[DLPNO-CCSD(T)/CBS//B3LYP-D4 plus ωB97M-V/SMD solvation] the aqueous cleavage of the Si-N bond of Si(OH)3-N(CH3)2 (a cluster model of SiCN) by F⁻, 3 further explicit waters, etchant at 1 mol/L, associative path (remark: this method missed its lab check; ωB97M-V's Si-N barriers are far below those from measured etch rates): effective activation Gibbs energy at 25 °C (maximum rise above the lowest preceding minimum, reactants included) = 51.6 kJ/mol, log10 of the pseudo-first-order Eyring rate constant per bond in s⁻¹ at 25 °C and 1 mol/L etchant = 3.8
[ωB97M-V/C-PCM//B3LYP-D4] the aqueous oxidation of the Si-H bond of SiH2(GeH3)-H (a cluster model of SiGe) by HO2⁻, 3 further explicit waters, etchant at 1 mol/L, multistep oxidation (remark: this method missed its lab check; probably too high, as this functional overestimates saddles with a long O-O bond): effective activation Gibbs energy at 25 °C (maximum rise above the lowest preceding minimum, reactants included) = 76.1 kJ/mol, log10 of the pseudo-first-order Eyring rate constant per bond in s⁻¹ at 25 °C and 1 mol/L etchant = -0.5
[LC-ωPBE-D3(BJ)/SMD//B3LYP-D4] breaking of the In-As bond in a cluster model of InAs, In(OH)2(H2O)-AsH2, on reaction with OH⁻ in the aqueous phase, 3 further explicit waters, etchant at 1 mol/L, an alternative to the lowest path found, hydrolysis (remark: this method missed its lab check; the metal has fewer neighbors than in many solids, so may react far more easily than its film; the metal may hold too few waters; ωB97M-V's barriers on metals are below measured ones): effective activation Gibbs energy at 25 °C (maximum rise above the lowest preceding minimum, reactants included) = 106.2 kJ/mol
[ωB97M-V/C-PCM//B3LYP-D4] H3PO4-mediated water attack that cleaves the Si–O bond of Si(CH3)(OH)2-OSiH3 (a molecular model of a low-κ organosilicate) in aqueous solution, with 3 extra explicit water molecules and 1 M etchant, via an associative route (remark: this method missed its lab check): effective activation Gibbs energy at 25 °C (maximum rise above the lowest preceding minimum, reactants included) = 101.0 kJ/mol, log10 of the pseudo-first-order Eyring rate constant per bond in s⁻¹ at 25 °C and 1 mol/L etchant = -4.9
[LC-ωPBE-D3(BJ)/SMD//B3LYP-D4] Si–O bond cleavage in Si(OH)3-OAs(OH)2 (a cluster model of As-doped oxide) by aqueous H3PO4, associative alternative to the lowest reaction path identified, at 1 M etchant with 3 more explicit waters (remark: this method missed its lab check): effective activation Gibbs energy at 25 °C (maximum rise above the lowest preceding minimum, reactants included) = 69.7 kJ/mol
[PBE0-D3(BJ)/SMD//B3LYP-D4] aqueous cleavage of the Si-O bond of Si(OSi(OH)3)(OH)2-OSi(OH)3 (a cluster model of SiO2) by water, associative pathway in pure water, 3 extra explicit H2O (remark: this method missed its lab check): effective activation Gibbs energy at 25 °C (maximum rise above the lowest preceding minimum, reactants included) = 85.7 kJ/mol, per-bond log10 TST rate (rate in s⁻¹) in water alone at T = 25 °C = -2.2
[ωB97M-V/C-PCM//B3LYP-D4] oxidation of the Si-Si bond in the silicon cluster model SiF3-Si(SiH3)3 by H2O2 in aqueous solution, multistep oxidation in 1 M etchant with 3 extra explicit solvent waters (remark: this method missed its lab check): effective activation Gibbs energy at 25 °C (maximum rise above the lowest preceding minimum, reactants included) = 68.1 kJ/mol, log10 of the pseudo-first-order Eyring rate constant per bond in s⁻¹ at 25 °C and 1 mol/L etchant = 0.9
[PBE0-D3(BJ)/SMD//B3LYP-D4] HF-assisted hydrolysis of the Ge–Si bond in the SiGe cluster model Ge(SiH3)(OH)2-SiH3 in aqueous solution, 1 M etchant, 3 more waters treated explicitly, direct channel with no intermediate adduct, distinct from the lowest-lying path found (remark: this method missed its lab check; ωB97M-V's barriers for Ge and SiGe are far above those from measured etch rates): effective activation Gibbs energy at 25 °C (maximum rise above the lowest preceding minimum, reactants included) = 158.9 kJ/mol
[ωB97M-V/C-PCM//B3LYP-D4] acid hydrolysis of the Si–O bond in the SiO2 cluster model Si(OH)2F-OSiH3 by aqueous H3O⁺, 1 further explicit water, etchant at 1 mol/L, associative path (remark: this method missed its lab check; a structure keeps a stray imaginary mode; with so few waters the separated reactants lie too high, so the etchant seems too reactive): effective activation Gibbs energy at 25 °C (maximum rise above the lowest preceding minimum, reactants included) = 78.1 kJ/mol, log10 of the pseudo-first-order Eyring rate constant per bond in s⁻¹ at 25 °C and 1 mol/L etchant = -0.9
[PBE0-D3(BJ)/SMD//B3LYP-D4] Ge(OH)3-F + H3O⁺(aq) (acid hydrolysis, Ge–F cleavage), with 3 extra explicit water molecules and 1 M etchant, via an associative route (remark: this method missed its lab check; probably too high, as the hydronium must stay beside the bond): effective activation Gibbs energy at 25 °C (maximum rise above the lowest preceding minimum, reactants included) = 66.6 kJ/mol, log10 of the pseudo-first-order Eyring rate constant per bond in s⁻¹ at 25 °C and 1 mol/L etchant = 1.1
[PBE0-D3(BJ)/SMD//B3LYP-D4] F⁻-mediated splitting of Si(NH2)3-N(CH3)SiH3 (SiCN model cluster) at its Si–N bond under aqueous conditions, with 3 extra explicit water molecules and 1 M etchant, via an associative route (remark: this method missed its lab check; ωB97M-V's Si-N barriers are far below those from measured etch rates): effective activation Gibbs energy at 25 °C (maximum rise above the lowest preceding minimum, reactants included) = 73.7 kJ/mol, log10 of the pseudo-first-order Eyring rate constant per bond in s⁻¹ at 25 °C and 1 mol/L etchant = -0.1
[ωB97M-V/C-PCM//B3LYP-D4] Si(CH3)2(OH)–CH3 + H3O⁺(aq) (Si–C acid hydrolysis, low-k OSG cluster model), 1 M etchant, 3 more waters treated explicitly, direct channel with no intermediate adduct, distinct from the lowest-lying path found (remark: this method missed its lab check; probably too high, as the hydronium must stay beside the bond): effective activation Gibbs energy at 25 °C (maximum rise above the lowest preceding minimum, reactants included) = 165.6 kJ/mol
[PBE0-D3(BJ)/SMD//B3LYP-D4] aqueous cleavage of the Sc-N bond of Sc(OH)2(H2O)-NHSc(OH)2(H2O) (a cluster model of ScN) by H2O2 (keeping its O-O bond), extra explicit waters: 3, etchant: 1 M, path: new group binds to the metal first (remark: this method missed its lab check; the metal has fewer neighbors than in many solids, so may react far more easily than its film; the metal may hold too few waters; ωB97M-V's barriers on metals are below measured ones; forms with a further bridge, which can be much lower, were left out): effective activation Gibbs energy at 25 °C (maximum rise above the lowest preceding minimum, reactants included) = 56.9 kJ/mol, log10 of the pseudo-first-order Eyring rate constant per bond in s⁻¹ at 25 °C and 1 mol/L etchant = 2.8
[LC-ωPBE-D3(BJ)/SMD//B3LYP-D4] breaking of the Si-N bond of the SiN_x model cluster Si(NH2)2F-NHSiH3 by the HF/H3O⁺ pair in water, 1 M pre-complexed etchant, +3 explicit H2O, associative route (remark: this method missed its lab check; probably overstates the barrier, as another protonated group would leave first; ωB97M-V's Si-N barriers are far below those from measured etch rates): effective activation Gibbs energy at 25 °C (maximum rise above the lowest preceding minimum, reactants included) = 34.0 kJ/mol, log10 of the reaction rate per bond in 1/s from the Eyring equation at 25 °C with the preassociated etchant complex at 1 M = 6.8
[PBE0-D3(BJ)/SMD//B3LYP-D4] rupture of the Si–Ge bond of SiH2(GeH3)-GeH3 (a molecular model of SiGe) by F⁻-assisted water attack in aqueous medium, 3 additional explicit water molecules, 1 M etchant, direct pathway without adduct formation (remark: this method missed its lab check; ωB97M-V's barriers for Ge and SiGe are far above those from measured etch rates): effective activation Gibbs energy at 25 °C (maximum rise above the lowest preceding minimum, reactants included) = 95.9 kJ/mol, log10 of the pseudo-first-order Eyring rate constant per bond in s⁻¹ at 25 °C and 1 mol/L etchant = -4.0
[ωB97M-V/SMD//B3LYP-D4] the aqueous oxidation of the Ge-Si bond of GeH(SiH3)(OH)-SiH3 (a cluster model of SiGe) by peracetic acid, 3 further explicit waters, etchant at 1 mol/L, multistep oxidation (remark: this method missed its lab check; ωB97M-V's barriers for Ge and SiGe are far above those from measured etch rates): effective activation Gibbs energy at 25 °C (maximum rise above the lowest preceding minimum, reactants included) = 76.2 kJ/mol, log10 of the pseudo-first-order Eyring rate constant per bond in s⁻¹ at 25 °C and 1 mol/L etchant = -0.6, log_10 of the second-order transition-state theory rate constant per bond in M⁻¹ s⁻¹ (25 °C, dilute limit) = -0.6